DFT results

PBEsol gives substitutional Sn on the Ga site (site 2 of 2) in Ga2 Mn1 S2 Se2 in P1, No. 1 (site fraction 1/10) a total spin magnetic moment of the cell of 24 Bohr magnetons and a largest atomic spin magnetic moment of 4.113 Bohr magnetons.
r2SCAN gives neutral Li at an interstitial site in Cs1 F6 La1 Pb1 in P3, No. 143 (27 atoms per supercell) a total spin magnetic moment of the cell of 1 Bohr magnetons and a largest atomic spin magnetic moment of 0.125 Bohr magnetons.
r2SCAN+D3(BJ)-ATM gives a neutral At-site vacancy in At1 O1 Tl3 in P63/mmc, No. 194 (30 atoms per supercell) (remark: doubtful) a total spin magnetic moment of the cell of 0.000 Bohr magnetons and a largest atomic spin magnetic moment of 0.000 Bohr magnetons.
LDA predicts that substitutional In on the Ge site (site 1 of 3) in triclinic CaGe2O5 (site fraction 1/8) has a total spin magnetic moment of the cell of 1 Bohr magnetons and a largest atomic spin magnetic moment of 0.285 Bohr magnetons.
TASK predicts that substitutional Cr on the Sb site in tellurantimony (antimony telluride) (site fraction 1/14) has a total spin magnetic moment of the cell of 2.999 Bohr magnetons and a largest atomic spin magnetic moment of 3.674 Bohr magnetons.
HSE06+D3(BJ) gives substitutional P on the S site (site 2 of 2) in S2 Se4 Zr3 in P3m1, No. 156 (x_P = 12.5%) (remark: doubtful) a total spin magnetic moment of the cell of 0.000 Bohr magnetons and a largest atomic spin magnetic moment of 0.000 Bohr magnetons.
r2SCAN predicts that substitutional Hf on the Zn site in hexagonal zinc metatitanate (x_Hf = 25%) has a total spin magnetic moment of the cell of 2 Bohr magnetons and a largest atomic spin magnetic moment of 0.650 Bohr magnetons.
optB86b-vdW predicts that substitutional Zn on the Cu site in ordered Rb0.5K1.5CuAs in Pm, No. 6 (site fraction 1/8) (remark: doubtful) has a total spin magnetic moment of the cell of 0.087 Bohr magnetons and a largest atomic spin magnetic moment of 0.006 Bohr magnetons.
HSE06 predicts that substitutional Ni on the Ag site in Ag1 Cd1 La1 P2 in P3m1, No. 156 (site fraction 1/9) has a total spin magnetic moment of the cell of 1 Bohr magnetons and a largest atomic spin magnetic moment of 0.856 Bohr magnetons.
LDA predicts that substitutional Al on the Sn site in ordered CdSn0.5Si0.5O3 in R3, No. 146 (site fraction 1/4) has a total spin magnetic moment of the cell of 1 Bohr magnetons and a largest atomic spin magnetic moment of 0.084 Bohr magnetons.
r2SCAN gives substitutional Ti on the Ca site in fluorite calcium fluoride (site fraction 1/16) a total spin magnetic moment of the cell of 2 Bohr magnetons and a largest atomic spin magnetic moment of 1.610 Bohr magnetons.
r2SCAN predicts that a neutral O-site vacancy in Co1 O6 Pb1 Ru1 in P312, No. 149 (27 atoms per supercell) (remark: doubtful) has a total spin magnetic moment of the cell of 5.155 Bohr magnetons and a largest atomic spin magnetic moment of 1.159 Bohr magnetons.
MS-B86bl predicts that substitutional Sn on the As site (site 2 of 6) in As6 Ga1 In6 P1 in Cm, No. 8 (site fraction 1/18) (remark: doubtful: the moment doesn't fit the electron count, so bands are partly filled on this k-mesh) has a total spin magnetic moment of the cell of 0.614 Bohr magnetons and a largest atomic spin magnetic moment of 0.089 Bohr magnetons.
r2SCAN predicts that substitutional Li on the Si site in X1-LSO (site fraction 1/4) has a total spin magnetic moment of the cell of 3 Bohr magnetons and a largest atomic spin magnetic moment of 0.716 Bohr magnetons.
N12 gives substitutional Zn on the Rh site in Ni1 Pd1 Rh1 Zr1 in Pmmm, No. 47 (site fraction 1/8) (remark: doubtful) a total spin magnetic moment of the cell of 0.001 Bohr magnetons.
PBEsol predicts that substitutional Eu on the La site in Ba2 La1 O6 Ta1 in R-3, No. 148 (site fraction 1/4) has a total spin magnetic moment of the cell of 6 Bohr magnetons and a largest atomic spin magnetic moment of 5.943 Bohr magnetons.
LDA predicts that a neutral Cl interstitial in Bi1 Cl6 Cs1 Mn1 in P312, No. 149 (27 atoms per supercell) has a total spin magnetic moment of the cell of 14 Bohr magnetons and a largest atomic spin magnetic moment of 4.758 Bohr magnetons.
PBEsol gives In substituting for Si in Cu2FeSiS4 in Pmn21 (1 in 4) (remark: doubtful: the moment doesn't fit the electron count, so bands are partly filled on this k-mesh) a total spin magnetic moment of the cell of 16.82 Bohr magnetons and a largest atomic spin magnetic moment of 3.098 Bohr magnetons.
PBEsol gives a neutral S-site vacancy in F2 Fe2 O1 S2 Sr2 in I4/mmm, No. 139 (36 atoms per supercell) (remark: doubtful) a total spin magnetic moment of the cell of 25.97 Bohr magnetons.
r2SCAN predicts that a neutral Cu-site vacancy in Ba3 Cu2 Mg2 Sb4 in P-3m1, No. 164 (44 atoms per supercell) (remark: doubtful: the moment doesn't fit the electron count, so bands are partly filled on this k-mesh) has a total spin magnetic moment of the cell of 0.555 Bohr magnetons and a largest atomic spin magnetic moment of 0.055 Bohr magnetons.
PBEsol predicts that substitutional Sb on the Se site (next to 5 Ba and 1 Ca) in ordered Ba0.75Ca0.25Se in Cmmm, No. 65 (site fraction 1/16) has a total spin magnetic moment of the cell of 0.998 Bohr magnetons and a largest atomic spin magnetic moment of 0.472 Bohr magnetons.
r2SCAN gives neutral Li at an interstitial site in ordered Sc0.25In0.25Al0.5N in P3m1, No. 156 (32 atoms per supercell) (remark: doubtful) a total spin magnetic moment of the cell of 0.124 Bohr magnetons and a largest atomic spin magnetic moment of 0.022 Bohr magnetons.
r2SCAN predicts that substitutional Ge on the As site (site 1 of 2) in ordered RbAsS0.5Se1.5 in P1, No. 1 (site fraction 1/8) has a total spin magnetic moment of the cell of 1 Bohr magnetons and a largest atomic spin magnetic moment of 0.180 Bohr magnetons.
PBEsol gives substitutional Cr on the Cu site (site 2 of 2) in ordered Sr0.5Ca0.5CuF4 in I-4, No. 82 (site fraction 1/8) (remark: doubtful: the moment doesn't fit the electron count, so bands are partly filled on this k-mesh) a total spin magnetic moment of the cell of 8.634 Bohr magnetons and a largest atomic spin magnetic moment of 2.354 Bohr magnetons.